Computed values

| Formula | Space group | Method | Result |
|---|---|---|---|
| monoclinic FeNb4V3Se20 | Pm, #6 | r2SCAN+rVV10 | magnetisation 0.11 T; spin polarisation at Fermi level 42 % |
| V6NiGe | Pm-3 | r²SCAN | magnetisation 0.35 T; spin polarisation at Fermi level 24 % |
| tetragonal Ni4(PO4)3 | I-42d, #122 | r2SCAN+U | magnetisation 0.42 T; spin polarisation at Fermi level 100 % |
| tetragonal Rb2NiCl5 | I4mm, #107 | r2SCAN+U+rVV10 | magnetisation 0.051 T |
| rhombohedral Rb4Ce3UTe8 | R-3m, #166 | r2SCAN+rVV10 | magnetisation 0.11 T |
| Li2PuF8 | I4/mmm | r2SCAN+U | magnetisation 0.17 T |
| tetragonal Eu2Sc2Ge2O | I4/mmm, #139 | r²SCAN | magnetisation 1.08 T; spin polarisation at Fermi level 28 % |
| rhombohedral Ba4NpS6 | R-3c, #167 | r2SCAN+rVV10 | magnetisation 0.11 T |